## ordered Cs0.5Rb0.5I (R-3m), (11-20) face, 13.5 Å slab
HSE06@PBE results
IP: 5.84 eV

## ordered In0.4Al0.6Sb (Cm)
PBE results
lattice parameter a: 7.818 Å
lattice parameter b: 4.514 Å
c: 18.63 Å

## ZrMoN2 (P-6m2), (11-20) face, 8.8 Å slab
PBE results
remark: doubtful: it includes the strain energy of another functional's geometry
surface energy σ: 2.01 J/m^2

## TaSiC2 (R3m)
PBE results
D(E) averaged from about 0.2 eV below to about 0.2 eV above EF: 0.370 states/eV per atom
mean Fermi speed: 3.841 10⁵ m/s

## ordered BaZr0.5Ti0.5O3 (Pmm2), point defect In_Ti, 1 out of 4
r²SCAN results
lattice parameter a: 4.147 Å
lattice parameter b: 8.212 Å
c: 4.182 Å
⟨d⟩ from the doped site to its 5 NNs: 2.164 Å
change in average atomic volume: 1.797 %

## ordered Mg0.5Cd0.5Te (R3m), point defect Ga_Cd, 1 out of 7
PBE results
computed largest spacing between adjacent energy levels near the Fermi level: 0.899 eV
computed gap between the highest occupied and lowest unoccupied levels: 0.000 eV

## YAlO3 (R-3c), (11-20) face, 10.6 Å slab
PBE0@PBE results
IP: 8.13 eV

## ordered NiGe0.5Si0.5 (P2_1/m), (010) face, 5.1 Å slab
PBE results
surface energy σ: 1.55 J/m^2

## monoclinic HfO2 (P21/c), (001) surface, 5.2 Å film
optB88-vdW results
surface energy σ: 1.73 J/m^2

## MgBiSbO6 (P4_2nm)
SevenNet-l3i5 (machine-learned potential) results
polycrystalline transverse sound velocity: 3.175 km s⁻¹
Debye temperature from elastic wave velocities: 453.6 K

## Na3CaYSe4 (P-43m), neutral point defect Ca_Y, 36-atom simulation cell
PBE results
remark: doubtful: the moment doesn't fit the electron count, so bands are partly filled on this k-mesh
total magnetic moment per cell: 0.757 μ_B
largest local magnetic moment (spin contribution): 0.070 μ_B

## Hf3ZrSe8 (P2/m), sheet, 1 layer
HSE06 results
computed band-gap energy: 1.15 eV